Calculated properties

Crystal; System; Method; Remark; Quadrupole coupling C_Q of ¹¹⁵In [MHz]
amorphous form of InGaZnO4; In atom (bonded to 6 O at 2.10 to 2.43 Å) (the higher in coupling of 2 such), melt-quench model no. 6, without defects; LAK on r2SCAN geometries; "such values missed their lab check, which had only other elements; a learned potential made the glass"; 172